Crystal & Space group & experiment & Functional & Enthalpy of formation [eV atom⁻¹] \\
\hline
Mn3GaN3 & Cm, No. 8 & - & DFT-r2SCAN & -0.43 \\
GdScPt2 & Pnma, No. 62 & - & DFT-r2SCAN & -1.22 \\
YMnNi & Cmcm, No. 63 & - & DFT-r2SCAN & -0.23 \\
FeGaS3 & Cmc2_1, No. 36 & - & r2SCAN+rVV10 & -0.62 \\
Ti5Al8 & C2/m, No. 12 & - & DFT-r2SCAN & -0.37 \\
barium sulfate (BaSO4) & I-42m, No. 121 & BaSO4 (Pnma): formation enthalpy -1465 kJ/mol, or -2.531 eV/atom (298.15 K) & DFT-PBE & -2.22 \\
Rb8Pd3Au2O6 & Pmmm, No. 47 & - & DFT-r2SCAN & -0.85 \\
CaCuN & P4_2/mmc, No. 131 & - & DFT-r2SCAN & -0.66 \\
Ti2V4H13 & Amm2, No. 38 & - & DFT-PBEsol & -0.37 \\
K2UTcO6 & P-6m2, No. 187 & - & DFT-r2SCAN & -2.42 \\
NaLu2NbO6 & R3, No. 146 & - & DFT-HSE06 & -3.11 \\
CoSeS & P2_13, No. 198 & - & DFT-PBE & -0.31 \\